DFT results

crystal & symmetry & case & functional & remark & result \\
\hline
a-InGaZnO4 (cooling rate 270 K/ps) & - & O atom (neighbours Ga at 1.88 Å (which has 4 O), Zn at 1.98 Å (3 O), Zn at 2.04 Å (4 O), In at 2.37 Å (5 O); 3.19 Å from the defect) at an O vacancy (charge +1; the missing O was bonded to 1 In and 2 Zn; nearest metals Zn at 1.9 Å, Zn at 2.0 Å, In at 2.7 Å, Ga at 3.6 Å and Zn at 3.6 Å) & LAK on r2SCAN geometries & a learned potential made the glass; this form is never the stable one in HSE06 & net s spin on the atom (in its PAW sphere) 0.005 electrons; net p spin on the atom (in its PAW sphere) 0.050 electrons \\
Si-I & - & vanadium substitutional, most favourable atomic arrangement for each defect charge & DD-r2SCAN & - & isotropic principal value of the elastic dipole (positive if it expands the crystal) (charge -1, Fermi level at the valence band top) 3.9 eV \\
Br-loss channel forming RuBr3⁻ in DEA to gaseous RuBr4 & - & - & CCSD(T)//ωB97X-D3(BJ) & not checked against measurements; a large triples correction & thermochemical threshold energy at 0 K -1.82 eV \\
gas-phase reaction Mo(cod)(CO)4 → Mo(CO)4 + cod & - & cod: 1,5-cyclooctadiene & ωB97M-V//PBE0-D3(BJ) & not checked against measurements & bond dissociation enthalpy at 298 K 229.9 kJ/mol; Gibbs energy of reaction at 298 K and 1 bar 168 kJ/mol; Gibbs energy of reaction at 500 K and 1 bar 124 kJ/mol; Gibbs energy of reaction at 700 K and 1 bar 82 kJ/mol \\
S-adsorbed Ru(0001) (θ = 4.0 S/nm², initially adsorbate-free surface) & - & reaction S(g) → S(surface), in-plane supercell area: 0.76 nm2 & RPBE//r2SCAN+rVV10 & r2SCAN+rVV10 missed its lab check & mean reaction energy (from zero up to this coverage) -5.24 eV \\
reaction of SiF3–OSi(OH)F2 (model compound for SiO2) with HF and the H3O⁺ ion that cleaves the Si–O linkage in water & - & with 3 extra water molecules treated explicitly, 1 mol L⁻¹ preassembled etchant, via an associative pathway & B3LYP-D4/C-PCM & this method missed its lab check & Gibbs energy rise at 25 °C (between the two points that set ωB97M-V's barrier) 28.4 kJ/mol \\
all-amorphous HfO2-on-InGaZn4O7 stack & - & O atom (bonded to 3 Hf at 1.94 to 2.21 Å; 3.2 Å from the defect's centre; 1.9 Å into the amorphous HfO2 from the interface) at an O vacancy with 2 N in place of 2 O beside it (charge +2; 0.8 Å into the amorphous InGaZn4O7 from the interface) in a stack & r2SCAN ΔSCF on HSE06 geometries & atoms' shifts narrowly missed their lab check; one small model of the interface; includes a wider rearrangement of the stack; atoms move off their sites; includes this model's interface dipole & core-level O 1s binding-energy shift (relative to the mean line inside the amorphous InGaZn4O7 without the defect) 0.16 eV \\
clean Cu(111) surface versus an a-Al2O3 surface with 7.2 OH groups per nm² & - & initial uptake of isopropoxodimethylaluminium after the inhibitor acetic acid (100 Pa; a layer with a one-molecule gap in each cell wherever it stays), precursor pressure of 10 Pa & transition-state theory on rev-vdW-DF2//r2SCAN+rVV10 (no better than guessing on published processes) & this method missed its lab check on sticking probabilities; first steps on ideal surfaces, not a film's selectivity; one patch of a glass that a learned potential made; the slab has a lower form; this approach missed its lab check on selectivity; uptake on Al2O3 may be too low; uptake on Cu(111) may be too low & log10 of the uptake rate on Cu(111) over that on Al2O3 (150 °C) 9.4; log10 of the uptake rate on Cu(111) over that on Al2O3 (250 °C) 8.0 \\
reaction Co(cyclo[CCHCHCHCH])(Cp)* → Co(Cp)* + cyclo[CCHCHCHCH]* on Al/Co-terminated CoAl(110) & - & - & rev-vdW-DF2 & the program warned about an electronic state & Co-C distance in the transition state (breaking bond) 2.82 Å; magnitude of the transition state's imaginary frequency (rigid slab) 128 cm-1; net Bader charge on the adsorbate in the transition state -1.03 e; zero-point correction to the forward barrier -0.04 eV \\
Ag & Fm-3m & substitutional Nb on the Ag site at the maximum of the generalized stacking fault energy (GSFE) curve for 1/6[11-2] slip on the (111) plane & r2SCAN meta-GGA & not checked against measurements & segregation energy (on the site nearest the fault plane, negative if bound) 0.038 eV; segregation energy (on the lowest site near the fault, negative if bound) 0.003 eV; change in the fault energy per 1% of sites (estimated for a dilute random solution) 2.4 mJ/m² \\
hydroxylated monoclinic HfO2(-111), with 2.3 terminal OH and 2.3 bridging OH per nm² & - & Hf atom (in Cl2Hf; bonded to 2 Cl, and to 2 O of the surface) of the adsorbed product of the step O-H* + O-HfCl3* → (O)2HfCl2* + HCl (earlier: HfCl4 binds at O-H and loses Cl as HCl), coverage 0.76 per nm² & r2SCAN ΔSCF on r2SCAN+rVV10 geometries & not checked against measurements; the product may have lower forms; less sure for a transition metal in a compound & core-level Hf 4f7/2 binding-energy shift (relative to Hf bonded to 4 Cl in gaseous HfCl4) -2.53 eV; initial-state part of the Hf 4f7/2 shift (relative to Hf bonded to 4 Cl in gaseous HfCl4) -1.54 eV; final-state (screening) part of the Hf 4f7/2 shift (relative to Hf bonded to 4 Cl in gaseous HfCl4) -0.99 eV \\
amorphous GaZnO_x (Ga/Zn = 5/1) & - & O atom (bonded to 1 Ga and 3 Zn; 3.79 Å from the defect) at an O vacancy holding one H (charge -1; as H on metal; the missing O was bonded to 2 Ga and 2 Zn; nearest metals Ga at 1.4 Å, Ga at 1.7 Å, Ga at 2.1 Å, Ga at 3.0 Å and Ga at 3.6 Å) & LAK on r2SCAN geometries & such values missed their lab check; a learned potential made the glass; metals trap two of the electrons, and in HSE06 such forms are almost never as stable as charge +1 & quadrupole coupling C_Q of ¹⁷O -2.72 MHz \\
polar Pca2_1 Hf0.5Zr0.5O2(111) slab between the (0001) faces of two ruthenium electrodes shorted together & - & 6 cation planes thick, ordered alloy, hcp Ru strained to fit the film, abrupt single-domain model, polarization counted from cubic fluorite, with Al in place of all the outermost cations and 1/2 O removed for each outermost cation at its top interface, polarized toward the top interface & r2SCAN+rVV10 & not checked against measurements & out-of-plane polarization in the film's middle as a share of the bulk's 97 % \\
the gas-phase dissociation AlMe(OH2)⁻ (in loosely held pieces) → Al(OH2) + CH3⁻ & - & - & ωB97M-V//ωB97X-D3(BJ) & not checked against measurements; a structure keeps a stray imaginary mode; more diffuse functions might bind the anion more; the ion is at best metastable; a dipole-bound anion wouldn't show in this basis & dissociation energy at 0 K 2.91 eV \\
2H-MoSe2 (P63/mmc) containing 2.0×10²¹ cm⁻³ substitutional As_Se defects (6.25% of Se sites) & - & layered bulk, neutral dopants in a periodic supercell, undoped r2SCAN+rVV10 lattice parameters, without SOC & r2SCAN on r2SCAN+rVV10 geometries & not checked against measurements & energy of the conduction valley at 0.25 of the way from K to H relative to the band edge (undoped host) 0.179 eV; change on doping in the energy of the conduction valley at 0.25 of the way from K to H relative to the band edge 0.007 eV; depth of the valence valley at K below the valence band edge (undoped host) 0.323 eV; change on doping in the depth of the valence valley at K below the valence band edge 0.170 eV \\
hydroxylated monoclinic ZrO2(-111), with 4.5 bridging OH per nm² & - & N atom (bonded to 2 C and Si, and to Zr of the surface) of intact adsorbed SiMe3(NMe2), coverage 0.75 per nm² & HSE06 ΔSCF on r2SCAN+rVV10 geometries & its lab check passed, but had no case like this; a bond of the surface opens & core-level N 1s binding energy (from the vacuum level of the adsorbate-free surface, calibrated to one measured line) 403.62 eV \\
quartz (SiO2) & P3221 & F at an interstitial site, charge -1, atom: O with 2 Si at 1.58 to 1.73 Å, 3.4 Å from the defect & HSE06 ΔSCF on r2SCAN geometries & such values missed their lab check & core-level O 1s binding-energy shift (relative to the perfect crystal) -2.30 eV \\
MoF6 on clean W(110) & - & coverage 0.88 per nm², reacted: split into MoF4 (on W) and 2 × F (on W), 2 Mo-F bonds opened & rev-vdW-DF2 & the same calculation in r2SCAN+rVV10 missed its lab check; other products may be lower & reactive adsorption energy from the gas (negative if exothermic) -5.16 eV \\
bare Pt(111) surface & - & one impact of a neutral 6.8 eV Xe atom, target at 0 K, bombarded at 30° to the normal, line of incidence 1.38 and 1.86 Å from two Pt atoms in the top surface plane, depth zero at the highest host atom, negative on the vacuum side & r2SCAN molecular dynamics & one trajectory, not a mean & depth of the projectile (at 1.3 fs) -4.28 Å; depth of the projectile (at 24 fs) -3.65 Å; depth of the projectile (at 44.4 fs) -3.08 Å; depth of the projectile (at 65 fs) -2.52 Å; depth of the projectile (at 87.6 fs) -2.00 Å; depth of the projectile (at 93.2 fs) -1.92 Å \\
rutile TiO2 with 1 Al for Ti and 1 F for O in 8 formula units & - & lowest arrangement found, (110) film at -2% biaxial strain, space group Cm, the ideal rutile cell's axes a ≤ b, single domain at 0 K and fixed strain & DFT-LDA & the same calculation in r2SCAN+rVV10 missed its lab check; the cell is polar, so this may be a frozen ferroelectric's response; undoped rutile TiO2 comes out much too soft & permittivity between fields of ±1 MV/cm (normal to the film) 84.4; polarization induced by 1 MV/cm (normal to the film, in the stiffer sense) 5.93 μC/cm²; energy density stored at 1 MV/cm (normal to the film, in the stiffer sense) 2.78 J/cm³ \\
clean Si(001)-2×1, with its top layer of As & - & reaction Al (adatom) + As (top layer) → Al (top layer) + As (adatom) (an adatom's exchange into the top layer), 2.36 nm² cell & transition-state theory on RPBE//r2SCAN+rVV10 & not checked against measurements; a lower path may exist & log10 of the rate constant of crossing the barrier in s⁻¹ (400 °C) 3.2; log10 of the rate constant of crossing the barrier in s⁻¹ (600 °C) 5.3; log10 of the rate constant of crossing the barrier in s⁻¹ (800 °C) 6.6; log10 of the rate constant of crossing the barrier in s⁻¹ (1000 °C) 7.5 \\
amorphous Al2O3 with 7.2 OH per nm² & - & reaction triazole* → triazole at a full inhibitor layer of 1,2,4-triazole (bound by triazole + OH* → C2H2N3* + H2O; 2.7 per nm²), 1.11 nm² cell & transition-state theory on ωB97M-V//r2SCAN+rVV10 & r2SCAN+rVV10 missed its lab check on layers' densities and losses; one patch of a glass that a learned potential made; the saddle may be that of another motion; the slab has a lower form & Arrhenius activation energy of the forward reaction (250 °C) 0.83 eV; log10 of the rate constant of the forward reaction in s⁻¹ (250 °C) 5.7; log10 of the reverse rate constant in s⁻¹ (250 °C) 10.6 \\
TaMo2B2 & P4/mbm & geometry optimized at the r²SCAN level & LAK & - & product ρλ of resistivity and mean free path (constant mean free path, along a) 10.4 ×10⁻¹⁶ Ω m²; product ρλ of resistivity and mean free path (constant mean free path, along c) 10.5 ×10⁻¹⁶ Ω m²; product ρλ of resistivity and mean free path (constant mean free path, from the conductivity's mean over directions) 10.4 ×10⁻¹⁶ Ω m² \\
Si(CH3)3(N(C(CH3)(NCH(CH3)2))(CH(CH3)2)) adsorbed on Cu(111) & - & - & detailed balance with unit sticking on rev-vdW-DF2 & this method missed its lab check on binding energies & log10 of the desorption rate constant in s⁻¹ (200 °C) 9.2; log10 of the desorption rate constant in s⁻¹ (300 °C) 10.7; log10 of the desorption rate constant in s⁻¹ (400 °C) 11.7 \\